zircon-type ZrSiO4 by a photodiode's simulation (drift-diffusion, with HSE06's gap and AMSET on r2SCAN's bands) => QE at 248 nm 0.00 %